DFT results

CoN₂O₈Sr₂ [C2/m, monoclinic] was studied in r2SCAN, where its theoretical band gap equals 1.3 eV.
FeNiPt₆ [P4/mmm, tetragonal] (+1% biaxial strain in the (001) plane) was studied in SCAN+rVV10, where its theoretical band gap equals 0.0 eV.
Within HSEsol, Pd2AuSn [P4/mmm] (remark: doubtful: it relaxed to a cell whose proportions differ from the given one's by over 8%) is found to have a theoretical band gap of 0.0 eV.
Hf₂Te₆Ti [C2/m, monoclinic] was studied in HSEsol, where its theoretical band gap equals 0.0 eV.
Ni₃O₇Zn [R3̄, rhombohedral] was studied in HSE06, where its theoretical band gap equals 2.7 eV.
iron(II) pyrophosphate (Fe₂P₂O₇) [C2/m, monoclinic] (+0.5% uniaxial strain along [010]) was studied in PBEsol (remark: doubtful: this method may have relaxed the cell to another structure than the given one), where its theoretical band gap equals 0.2 eV.
FeGeY [P4/nmm, tetragonal] was studied in r2SCAN, where its theoretical band gap equals 0.0 eV.
CrPt3 [I4/mmm] (spins up-up-down-down) was studied in LDA, where its theoretical band gap equals 0.0 eV.
Within HSE06, Al₂AsGa₄Sb₅ [C2, monoclinic] (+0.5% biaxial strain in the (001) plane) is found to have a theoretical band gap of 1.1 eV.
Na₂S₂SnTe [Imm2, orthorhombic] (on the lattice of Ag2SnS2Te) was studied in PBEsol0, where its theoretical band gap equals 3.2 eV.
Within DD-RSH-CAM, C₂H₆N₄Se₂ [P2₁/c, monoclinic] is found to have a theoretical band gap of 3.0 eV.
CrCs₂H₆Li [P3̄m1, trigonal] (on the lattice of Rb2LiCrH6) was studied in PBEsol+DMFT, where its theoretical band gap equals 3.1 eV.
Within LDA, B₄Co₂Cr [Immm, orthorhombic] is found to have a theoretical band gap of 0.0 eV.
Within HSE06+D3(BJ), Cl₄KOOs [C2/m, monoclinic] is found to have a theoretical band gap of 0.0 eV.
Within HSE06, S₂SeSn₅Te₂ [C2/m, monoclinic] (on the lattice of Pb5S2SeTe2) is found to have a theoretical band gap of 0.3 eV.
Within HSE06, CdFr₄P₂ [R3̄m, rhombohedral] is found to have a theoretical band gap of 0.8 eV.